First-principles data

Compound, Space group, System, Functional, Result
Fe3Co10Ni, P3m1, -, EAM (force field), volume per atom 11.2 A^3/atom
Cs3GaCl6, Fm-3m, -, PBEsol, volume per atom 33.8 A^3/atom
WAl, P4/mmm, on the lattice of TiAl, r2SCAN, C44 91.45 GPa
Ti8C5, R-3m, +1.5% biaxial strain in the (0001) plane, PBEsol, electronic density of states near the Fermi level (within about 0.4 eV) 0.495 states/eV per atom; strain-induced change in total energy 7.059 meV atom⁻¹; mean in-plane stress (negative in compression) 6.088 GPa